r2SCAN meta-GGA gives the tungsten-aluminum pair (W_{In}–Al_{In}) in c-In₂O₃ (defect charge +3, In site with CN = 6, host d(In–O) = 2.13–2.23 Å) (remark: such values missed their lab check) an initial-state O 1s core-level binding energy shift relative to the pristine crystal for an atom 2.9 Å from the defect center (higher value of 2 inequivalent site types at that distance) of 1.93 eV, a defect-induced change in the 1s binding energy of one oxygen atom 3.2 Å from the center of the defect (initial-state model, relative to the perfect crystal) of 0.67 eV, a defect-induced change in the 1s binding energy of one oxygen atom 3.5 Å from the center of the defect (initial-state model, relative to the perfect crystal) of 1.84 eV and a defect-induced change in the 1s binding energy of one oxygen atom 3.6 Å from the center of the defect (initial-state model, relative to the perfect crystal) of 0.72 eV.

r2SCAN meta-GGA predicts that the vacancy-lanthanum pair (V_{O}–La_{Zr}) in ZrSiO₄ (I4₁/amd) (q = -1) (remark: such values missed their lab check) has an average change in oxygen 1s binding energy from its perfect-crystal value for 3 atoms 3.4 Å from the defect center (initial-state approximation) of -0.42 eV.

r2SCAN meta-GGA gives the strontium-carbon pair (Sr_{Hf}–C_{O}) in m-HfO₂ (defect charge -2, O site with CN = 3, host d(O–Hf) = 2.04–2.14 Å) (remark: such values missed their lab check) an initial-state ΔEB(O 1s), defective minus perfect crystal, for a single atom 3.1 Å from the defect centre (lower signed value of 2 site types there) of -0.74 eV, an initial-state O 1s core-level binding energy shift relative to the pristine crystal for an atom 3.1 Å from the defect center (higher value of 2 inequivalent site types at that distance) of -0.64 eV, a defect-induced change in the 1s binding energy of one oxygen atom 3.5 Å from the center of the defect (initial-state model, relative to the perfect crystal) of -0.55 eV, an initial-state ΔEB(O 1s), defective minus perfect crystal, for a single atom 3.9 Å from the defect centre (lower signed value of 2 site types there) of -0.85 eV and an initial-state O 1s core-level binding energy shift relative to the pristine crystal for an atom 3.9 Å from the defect center (higher value of 2 inequivalent site types at that distance) of -0.79 eV.

r2SCAN meta-GGA gives the yttrium-aluminum pair (Y_{Hf}–Al_{Hf}) in ordered Hf₀.₅Zr₀.₅O₂ (Pc) (polar orthorhombic phase, alternating Hf/Zr (001) layers, charge state -2) (remark: such values missed their lab check) a defect-induced change in the 1s binding energy of one oxygen atom 3.2 Å from the center of the defect (initial-state model, relative to the perfect crystal) of -0.53 eV, an initial-state ΔEB(O 1s), defective minus perfect crystal, for a single atom 3.4 Å from the defect centre (lower signed value of 2 site types there) of -0.44 eV, an initial-state O 1s core-level binding energy shift relative to the pristine crystal for an atom 3.4 Å from the defect center (higher value of 2 inequivalent site types at that distance) of -0.20 eV, an initial-state ΔEB(O 1s), defective minus perfect crystal, for a single atom 3.5 Å from the defect centre (lower signed value of 2 site types there) of -0.83 eV, an initial-state O 1s core-level binding energy shift relative to the pristine crystal for an atom 3.5 Å from the defect center (higher value of 2 inequivalent site types at that distance) of -0.45 eV and a defect-induced change in the 1s binding energy of one oxygen atom 3.9 Å from the center of the defect (initial-state model, relative to the perfect crystal) of -0.49 eV.

r2SCAN meta-GGA predicts that copper incorporated on the hafnium sublattice in hafnon (HfSiO₄) (q = -3) (remark: such values missed their lab check) has an average change in oxygen 1s binding energy from its perfect-crystal value for 4 atoms 2.2 Å from the defect center (initial-state approximation) of -1.72 eV and an average change in oxygen 1s binding energy from its perfect-crystal value for 4 atoms 2.5 Å from the defect center (initial-state approximation) of -1.74 eV.

r2SCAN meta-GGA gives Ca on La's site next to Mg on Al's site in rhombohedral LaAlO3 (R-3c) (charge 0) (remark: such values missed their lab check) a defect-induced change in the 1s binding energy of one oxygen atom 3.1 Å from the center of the defect (initial-state model, relative to the perfect crystal) of -0.16 eV, an initial-state ΔEB(O 1s), defective minus perfect crystal, for a single atom 3.2 Å from the defect centre (lower signed value of 2 site types there) of -0.34 eV, an initial-state O 1s core-level binding energy shift relative to the pristine crystal for an atom 3.2 Å from the defect center (higher value of 2 inequivalent site types at that distance) of -0.05 eV, a defect-induced change in the 1s binding energy of one oxygen atom 3.3 Å from the center of the defect (initial-state model, relative to the perfect crystal) of -0.31 eV, a defect-induced change in the 1s binding energy of one oxygen atom 4.0 Å from the center of the defect (initial-state model, relative to the perfect crystal) of -0.09 eV and an initial-state ΔEB(O 1s), defective minus perfect crystal, for a single atom 4.1 Å from the defect centre (lower signed value of 2 site types there) of -0.05 eV.

r2SCAN meta-GGA predicts that the magnesium-indium pair (Mg_{Ga}–In_{Ga}) in β-Ga₂O₃ (C2/m) (defect charge -1, Ga site with CN = 6, host d(Ga–O) = 1.94–2.07 Å) (remark: such values missed their lab check) has an initial-state ΔEB(O 1s), defective minus perfect crystal, for a single atom 3.3 Å from the defect centre (lower signed value of 2 site types there) of -1.06 eV, an initial-state O 1s core-level binding energy shift relative to the pristine crystal for an atom 3.3 Å from the defect center (higher value of 2 inequivalent site types at that distance) of -0.43 eV and a defect-induced change in the 1s binding energy of one oxygen atom 3.4 Å from the center of the defect (initial-state model, relative to the perfect crystal) of -0.42 eV.

r2SCAN meta-GGA predicts that Hf on Al's site next to interstitial O in α-Al2O3 (R-3c) (charge -1) (remark: such values missed their lab check) has a defect-induced change in the 1s binding energy of one oxygen atom 1.0 Å from the center of the defect (initial-state model, relative to the perfect crystal) of -1.56 eV, a defect-induced change in the 1s binding energy of one oxygen atom 1.8 Å from the center of the defect (initial-state model, relative to the perfect crystal) of -1.77 eV, an average change in oxygen 1s binding energy from its perfect-crystal value for 2 atoms 2.2 Å from the defect center (initial-state approximation) of -0.13 eV, an initial-state O 1s core-level binding energy shift relative to the defect-free crystal for an atom 2.8 Å from the defect center (4th highest value among 4 inequivalent site types at that distance) of -1.53 eV, an O 1s BE shift vs. the defect-free crystal in the initial-state approximation (single atom 2.8 Å from the defect centre, 3rd highest in value of 4 environments at this distance) of -1.03 eV and an O 1s BE(defective) − BE(pristine), initial state only, single atom, 2nd highest value of 4 kinds of site at 2.8 Å from the defect centre of -0.19 eV.